First-principles data

1. Al(CH3)F on the (110) surface of molybdenum: rev-vdW-DF2 (remark: some starts fell apart, so it may be short-lived) d(Al_ads–Mo_surf), shortest 2.65 Å, d(F_ads–Mo_surf), shortest 2.24 Å, Al–C bond length in the adsorbate 1.96 Å, C–H bond length in the adsorbate 1.10 Å, Al–F bond length in the adsorbate 1.78 Å